Computed values

Na₃MoO₃F₃ in R3 (-4.5% (0001) biaxial strain, out-of-plane dimension fixed) was studied in GGA-PBEsol (remark: without LO-TO splitting), where its highest optical phonon frequency at Γ equals 929 cm-1.
K₃In₂Br₅ in I4/mmm (+1.12% [110]/[001] shear strain) was studied in r2SCAN meta-GGA (remark: without LO-TO splitting), where its highest optical phonon frequency at Γ equals 137 cm-1.